Relaxed structures from a DFT study of the In vacancy at the P core of the Lomer edge dislocation in InP (F-43m)

They can include metastable forms and reference structures, such as a clean host or a free molecule. Learned potentials proposed many of the starting structures, and made any amorphous part.

The defect in the dipole's cell (In279P280, charge +1), relaxed in r2SCAN:
559
Lattice="20.6708 -20.9767 -2.0937 20.6722 20.9767 2.0832 0 0 16.707" pbc="T T T"
In 13.065 -12.522 -0.051
In 20.67 -18.752 -0.005
P 22.833 -17.25 -0.006
P 18.692 -17.209 -0.005
In 21.231 -12.779 -0.011
In 25.381 -12.805 -0.009
In 17.171 -12.668 -0.016
P 27.544 -11.355 -0.01
P 23.324 -11.273 -0.009
P 19.246 -11.212 -0.011
P 11.03 -11.063 0.007
P 15.171 -11.15 -0.026
In 8.947 -6.902 0.003
In 13.105 -6.903 -0.002
In 17.193 -6.834 -0.005
In 21.216 -6.742 -0.007
In 25.371 -6.739 -0.01
In 29.592 -6.658 -0.007
In 33.804 -6.659 -0.01
P 11.027 -5.528 -0.002
P 6.934 -5.413 0
P 15.121 -5.418 -0.003
P 19.132 -5.233 -0.006
P 23.25 -5.225 -0.008
P 27.427 -5.185 -0.012
P 35.967 -5.178 -0.011
P 31.701 -5.076 -0.009
In 9.661 -1.193 -0.004
In 12.401 -1.194 -0.005
In 5.704 -0.816 -0.003
In 16.361 -0.818 -0.008
In 1.533 -0.746 -0.005
In 20.533 -0.748 -0.014
In 24.765 -0.699 -0.026
In 38.655 -0.719 -0.018
In 29.111 -0.629 0.031
In 34.36 -0.629 -0.006
In 29.904 2.669 2.038
P 20.209 -20.199 2.083
In 23.104 -15.773 2.08
In 18.98 -15.745 2.081
P 25.27 -14.313 2.083
P 21.088 -14.247 2.083
P 17.096 -14.083 2.083
In 19.285 -9.762 2.078
In 23.357 -9.767 2.079
In 27.547 -9.801 2.079
In 11.034 -9.675 2.094
In 15.199 -9.736 2.061
P 8.922 -8.318 2.079
P 13.135 -8.314 2.078
P 17.246 -8.273 2.074
P 25.446 -8.266 2.078
P 21.305 -8.226 2.079
P 29.623 -8.22 2.079
In 11.03 -4.113 2.075
In 7.052 -3.987 2.079
In 15.008 -3.99 2.074
In 18.928 -3.763 2.079
In 23.054 -3.726 2.074
In 27.287 -3.675 2.081
In 36.107 -3.662 2.078
In 31.696 -3.535 2.09
P 9.078 -2.565 2.076
P 12.982 -2.568 2.076
P 5.242 -2.26 2.081
P 16.818 -2.264 2.077
P 20.907 -2.215 2.076
P 25.084 -2.193 2.067
P 29.391 -2.157 2.098
P 38.322 -2.2 2.073
P 34.007 -2.123 2.081
In 8.502 2.045 2.071
In 13.557 2.042 2.07
In 4.19 2.203 2.083
In 17.868 2.2 2.081
In 22.053 2.22 2.086
In 37.241 2.249 2.079
In 26.151 2.268 2.078
In 33.426 2.766 2.06
P 11.029 3.222 2.081
P 6.447 3.625 2.085
P 15.61 3.622 2.083
P 19.891 3.725 2.083
P 24.02 3.772 2.081
P 27.847 4.091 2.062
P 35.541 4.072 2.075
P 31.632 4.461 2.052
In 8.943 8.018 2.081
In 13.115 8.016 2.079
In 17.347 8.168 2.079
In 21.492 8.194 2.071
In 25.543 8.312 2.067
In 29.592 8.578 2.129
P 11.029 9.6 2.083
P 15.183 9.62 2.081
P 19.399 9.704 2.079
P 23.468 9.771 2.073
P 27.48 9.905 2.092
In 17.353 14.241 2.082
In 21.508 14.241 2.082
In 25.521 14.168 2.084
P 19.474 15.756 2.083
P 23.581 15.765 2.083
P 11.03 -5.555 4.143
In 12.395 -1.151 4.104
In 9.664 -1.147 4.104
In 31.677 5.797 4.145
In 20.684 -18.754 4.17
P 18.71 -17.206 4.172
P 22.845 -17.248 4.17
In 21.246 -12.773 4.172
In 25.388 -12.801 4.17
In 17.195 -12.654 4.172
In 13.112 -12.466 4.173
P 27.548 -11.353 4.169
P 23.335 -11.267 4.17
P 19.266 -11.199 4.174
P 11.021 -11.084 4.172
P 15.214 -11.111 4.17
In 8.944 -6.923 4.163
In 13.119 -6.921 4.162
In 17.19 -6.858 4.169
In 21.212 -6.744 4.168
In 25.361 -6.748 4.17
In 29.586 -6.666 4.17
In 33.809 -6.667 4.17
P 6.936 -5.422 4.158
P 15.124 -5.423 4.156
P 19.121 -5.241 4.166
P 23.245 -5.224 4.164
P 27.417 -5.195 4.17
P 35.971 -5.183 4.166
P 31.701 -5.089 4.174
In 1.543 -0.752 4.172
In 5.698 -0.822 4.161
In 16.359 -0.829 4.158
In 20.51 -0.763 4.167
In 24.726 -0.732 4.165
In 29.003 -0.666 4.169
In 38.676 -0.733 4.165
In 34.389 -0.647 4.167
P 7.919 0.643 4.163
P 14.139 0.64 4.163
P 3.736 0.756 4.174
P 18.319 0.751 4.17
P 22.512 0.77 4.172
P 26.731 0.833 4.168
P 36.667 0.827 4.17
P 30.57 1.374 4.184
P 32.801 1.385 4.166
In 11.028 4.835 4.156
In 6.65 5.118 4.173
In 15.404 5.115 4.171
In 19.617 5.201 4.169
In 23.734 5.234 4.168
In 27.704 5.502 4.155
In 35.668 5.5 4.163
P 13.136 6.449 4.171
P 8.918 6.45 4.172
P 17.453 6.663 4.174
P 21.627 6.734 4.171
P 25.611 6.903 4.169
P 29.591 7.142 4.177
P 33.774 7.127 4.161
In 11.027 11.167 4.171
In 15.177 11.174 4.17
In 19.363 11.212 4.167
In 23.431 11.22 4.163
In 27.486 11.299 4.177
P 17.274 12.715 4.169
P 25.442 12.747 4.171
P 13.103 12.758 4.171
P 21.411 12.757 4.167
In 19.679 17.246 4.169
In 23.796 17.231 4.166
P 21.816 18.773 4.167
In 11.034 -9.678 6.25
In 7.027 -4.023 6.244
In 15.032 -4.029 6.245
P 9.122 -2.623 6.159
P 12.938 -2.627 6.158
In 8.529 2.046 6.224
In 13.525 2.043 6.223
In 17.851 2.204 6.248
P 20.207 -20.197 6.259
In 23.106 -15.774 6.26
In 18.979 -15.743 6.262
P 25.27 -14.312 6.259
P 21.089 -14.248 6.26
P 17.096 -14.082 6.263
In 19.285 -9.759 6.267
In 23.353 -9.768 6.262
In 27.545 -9.804 6.26
In 15.203 -9.739 6.278
P 8.92 -8.32 6.252
P 13.137 -8.315 6.251
P 17.245 -8.268 6.271
P 25.442 -8.269 6.26
P 21.305 -8.221 6.262
P 29.621 -8.223 6.259
In 11.029 -4.232 6.261
In 18.92 -3.777 6.254
In 23.039 -3.742 6.258
In 27.275 -3.68 6.258
In 36.111 -3.667 6.256
In 31.692 -3.531 6.257
P 5.253 -2.261 6.256
P 16.803 -2.267 6.254
P 20.892 -2.224 6.256
P 25.064 -2.208 6.258
P 38.33 -2.207 6.254
P 29.372 -2.14 6.258
P 34.011 -2.123 6.256
In 4.202 2.208 6.251
In 22.037 2.218 6.258
In 26.13 2.249 6.259
In 37.262 2.251 6.255
In 29.912 2.752 6.257
In 33.456 2.756 6.257
P 11.027 3.236 6.254
P 6.467 3.618 6.267
P 15.586 3.616 6.266
P 19.876 3.727 6.26
P 24.007 3.771 6.26
P 27.816 4.086 6.258
P 35.561 4.075 6.257
P 31.682 4.474 6.257
In 8.945 8.02 6.261
In 13.108 8.019 6.26
In 17.334 8.175 6.261
In 21.47 8.208 6.26
In 25.515 8.332 6.258
In 29.586 8.53 6.257
P 11.027 9.603 6.262
P 15.174 9.624 6.261
P 19.382 9.715 6.261
P 23.446 9.787 6.26
P 27.487 9.888 6.255
In 17.358 14.236 6.26
In 21.51 14.234 6.258
In 25.512 14.164 6.256
P 19.478 15.753 6.257
P 23.58 15.768 6.255
In 20.671 -18.752 8.349
P 18.693 -17.209 8.348
P 22.837 -17.249 8.348
P 27.544 -11.357 8.349
P 11.03 -11.059 8.341
In 8.923 -6.944 8.347
In 13.13 -6.945 8.35
In 25.361 -6.746 8.348
In 29.586 -6.665 8.346
In 33.809 -6.666 8.344
P 11.027 -5.59 8.35
P 27.417 -5.193 8.347
P 35.971 -5.18 8.347
P 31.701 -5.088 8.341
In 20.521 -0.77 8.349
In 29.004 -0.666 8.347
In 38.675 -0.734 8.345
In 34.389 -0.647 8.345
P 18.339 0.775 8.348
P 22.514 0.772 8.346
P 36.667 0.827 8.341
P 30.57 1.375 8.331
P 32.801 1.385 8.349
P 21.626 6.733 8.349
P 25.612 6.904 8.347
P 29.591 7.143 8.339
In 27.484 11.295 8.333
P 25.444 12.751 8.345
In 19.686 17.238 8.347
In 23.798 17.223 8.345
P 21.824 18.769 8.345
In 21.231 -12.779 8.354
In 25.38 -12.804 8.351
In 17.169 -12.666 8.361
In 13.065 -12.52 8.397
P 23.323 -11.272 8.351
P 19.246 -11.211 8.355
P 15.169 -11.145 8.372
In 17.195 -6.836 8.352
In 21.213 -6.74 8.352
P 6.943 -5.408 8.351
P 15.112 -5.413 8.352
P 19.128 -5.227 8.353
P 23.246 -5.221 8.354
In 9.099 -1.511 8.35
In 12.965 -1.517 8.351
In 1.53 -0.759 8.354
In 5.632 -0.823 8.353
In 16.423 -0.829 8.35
In 24.727 -0.733 8.352
P 7.945 0.668 8.352
P 14.11 0.666 8.35
P 3.715 0.781 8.352
P 26.731 0.833 8.35
In 11.027 4.835 8.352
In 6.653 5.122 8.353
In 15.401 5.12 8.351
In 19.615 5.2 8.35
In 23.735 5.235 8.35
In 27.705 5.502 8.361
In 35.668 5.501 8.35
In 31.677 5.798 8.369
P 8.92 6.451 8.352
P 13.134 6.45 8.351
P 17.452 6.664 8.35
P 33.774 7.128 8.352
In 11.027 11.165 8.353
In 15.18 11.171 8.353
In 19.364 11.212 8.354
In 23.431 11.223 8.356
P 17.275 12.715 8.352
P 13.105 12.753 8.352
P 21.412 12.76 8.352
P 20.191 -20.198 10.434
In 18.931 -15.752 10.446
In 23.077 -15.778 10.443
P 21.053 -14.258 10.44
P 25.252 -14.32 10.436
P 17.035 -14.102 10.449
In 19.284 -9.758 10.438
In 23.356 -9.766 10.438
In 27.546 -9.802 10.437
In 11.022 -9.678 10.437
In 15.207 -9.722 10.444
P 8.917 -8.313 10.445
P 13.129 -8.317 10.446
P 17.25 -8.26 10.438
P 25.445 -8.266 10.438
P 21.304 -8.224 10.438
P 29.622 -8.22 10.436
In 11.028 -4.231 10.438
In 18.93 -3.764 10.445
In 23.053 -3.726 10.445
In 27.286 -3.675 10.436
In 36.107 -3.661 10.435
In 31.696 -3.535 10.425
P 5.252 -2.26 10.449
P 16.806 -2.264 10.448
P 20.904 -2.212 10.447
P 29.391 -2.156 10.419
P 38.324 -2.199 10.438
P 34.007 -2.122 10.432
In 17.861 2.206 10.449
In 22.051 2.221 10.434
In 37.241 2.25 10.431
In 26.15 2.269 10.44
P 11.029 3.236 10.449
P 6.463 3.617 10.437
P 15.593 3.615 10.435
P 19.888 3.726 10.439
P 24.019 3.772 10.438
P 35.541 4.072 10.438
In 8.944 8.018 10.444
In 13.114 8.017 10.445
In 17.347 8.168 10.444
In 21.493 8.194 10.448
In 25.544 8.313 10.45
In 29.592 8.579 10.386
P 11.029 9.6 10.442
P 15.184 9.618 10.442
P 19.399 9.705 10.443
P 23.469 9.771 10.444
P 27.482 9.909 10.424
In 17.357 14.239 10.44
In 21.509 14.241 10.438
In 25.519 14.166 10.434
P 19.477 15.758 10.44
P 23.585 15.769 10.437
In 7.027 -4.022 10.458
In 15.032 -4.026 10.458
P 9.122 -2.621 10.543
P 12.937 -2.626 10.544
P 25.082 -2.192 10.451
In 8.527 2.047 10.479
In 13.53 2.044 10.478
In 4.196 2.209 10.454
In 29.904 2.67 10.477
In 33.426 2.767 10.455
P 27.846 4.092 10.453
P 31.632 4.462 10.463
In 20.573 -18.743 12.526
P 22.774 -17.258 12.524
P 18.556 -17.216 12.525
In 21.23 -12.779 12.525
In 25.38 -12.805 12.523
In 17.175 -12.662 12.527
In 13.089 -12.48 12.528
P 27.544 -11.356 12.524
P 23.323 -11.273 12.524
P 19.249 -11.207 12.525
P 11.025 -11.058 12.53
P 15.191 -11.123 12.53
In 8.941 -6.923 12.539
In 13.109 -6.925 12.538
In 17.196 -6.84 12.528
In 21.215 -6.742 12.527
In 25.37 -6.739 12.526
In 29.592 -6.658 12.522
In 33.804 -6.658 12.522
P 6.936 -5.421 12.544
P 15.117 -5.426 12.543
P 19.13 -5.232 12.53
P 23.249 -5.225 12.527
P 27.426 -5.185 12.528
P 35.968 -5.178 12.523
P 31.701 -5.076 12.523
In 5.692 -0.821 12.545
In 16.372 -0.823 12.544
In 1.531 -0.746 12.537
In 20.536 -0.746 12.539
In 24.766 -0.699 12.546
In 38.655 -0.718 12.53
In 29.111 -0.628 12.485
In 34.36 -0.628 12.519
P 7.915 0.642 12.539
P 14.148 0.638 12.535
P 3.727 0.755 12.531
P 18.34 0.752 12.524
P 22.552 0.776 12.518
P 26.81 0.816 12.49
P 36.633 0.827 12.515
P 32.69 1.34 12.471
In 11.032 4.834 12.548
In 6.64 5.116 12.532
In 15.427 5.112 12.533
In 19.664 5.191 12.541
P 8.915 6.446 12.531
P 13.149 6.443 12.531
P 17.485 6.652 12.529
P 21.685 6.711 12.535
P 25.678 6.88 12.544
P 29.593 7.249 12.49
In 11.028 11.167 12.53
In 15.179 11.175 12.529
In 19.365 11.213 12.528
In 23.431 11.228 12.523
In 27.489 11.294 12.519
P 17.275 12.716 12.528
P 25.447 12.75 12.52
P 13.104 12.758 12.529
P 21.412 12.761 12.526
In 19.681 17.246 12.53
In 23.797 17.223 12.53
P 21.822 18.771 12.531
P 11.026 -5.553 12.558
In 9.665 -1.145 12.598
In 12.397 -1.147 12.6
P 30.494 1.467 12.624
In 23.811 5.207 12.555
In 27.809 5.518 12.562
In 35.602 5.475 12.551
In 31.531 5.715 12.628
P 33.658 7.043 12.57
P 20.191 -20.2 14.617
In 18.932 -15.753 14.605
In 23.077 -15.779 14.607
P 21.053 -14.259 14.609
P 25.249 -14.316 14.61
P 17.036 -14.104 14.603
In 19.285 -9.759 14.613
In 23.358 -9.767 14.611
In 27.548 -9.8 14.611
In 11.022 -9.674 14.623
In 15.205 -9.717 14.616
P 8.919 -8.31 14.628
P 13.128 -8.314 14.626
P 17.252 -8.262 14.616
P 25.447 -8.266 14.611
P 21.306 -8.225 14.613
P 29.624 -8.218 14.611
In 11.028 -4.114 14.627
In 7.053 -3.989 14.625
In 15.007 -3.993 14.624
In 18.93 -3.761 14.617
In 23.059 -3.729 14.614
In 27.317 -3.652 14.612
In 36.097 -3.654 14.61
In 31.677 -3.512 14.611
P 9.078 -2.565 14.624
P 12.981 -2.57 14.625
P 5.242 -2.262 14.623
P 16.818 -2.267 14.62
P 20.911 -2.219 14.615
P 25.09 -2.203 14.613
P 38.319 -2.204 14.609
P 29.398 -2.111 14.611
P 34.002 -2.112 14.61
In 8.491 2.047 14.631
In 13.594 2.045 14.63
In 4.15 2.207 14.622
In 17.961 2.207 14.618
In 22.285 2.242 14.615
In 26.68 2.253 14.613
In 37.031 2.294 14.609
In 33.016 2.682 14.611
P 11.038 3.219 14.619
P 6.426 3.621 14.618
P 15.665 3.616 14.616
P 20.028 3.708 14.614
P 24.363 3.745 14.613
P 35.2 4.044 14.609
P 28.58 4.131 14.611
P 30.86 4.223 14.61
In 8.943 8.018 14.619
In 13.116 8.016 14.618
In 17.348 8.168 14.614
In 21.491 8.196 14.613
In 25.533 8.332 14.613
In 29.583 8.577 14.612
P 11.029 9.599 14.616
P 15.185 9.62 14.615
P 19.399 9.706 14.613
P 23.459 9.783 14.612
P 27.478 9.917 14.615
In 17.354 14.241 14.616
In 21.509 14.24 14.614
In 25.517 14.158 14.614
P 19.476 15.756 14.615
P 23.585 15.764 14.616
P 30.494 1.466 16.597
In 31.532 5.714 16.593
P 33.658 7.041 16.65
P 7.931 0.632 16.705
P 14.133 0.628 16.706
P 18.338 0.749 16.706
P 3.728 0.753 16.708
P 22.551 0.773 16.709
P 26.81 0.815 16.735
P 36.633 0.826 16.703
In 11.032 4.825 16.7
In 6.636 5.121 16.703
In 15.431 5.117 16.698
In 19.664 5.19 16.689
In 23.811 5.207 16.671
In 27.809 5.517 16.66
In 35.603 5.474 16.669
P 8.916 6.444 16.703
P 13.149 6.441 16.701
P 17.489 6.655 16.698
P 21.686 6.711 16.692
P 25.678 6.879 16.68
P 29.593 7.247 16.732
In 11.028 11.168 16.703
In 15.178 11.176 16.702
In 19.363 11.212 16.701
In 23.43 11.227 16.7
In 27.491 11.299 16.711
P 17.275 12.716 16.702
P 25.445 12.748 16.705
P 13.103 12.759 16.703
P 21.41 12.76 16.702
In 19.678 17.246 16.703
In 23.798 17.228 16.704
P 21.817 18.769 16.702
P 32.69 1.339 16.751
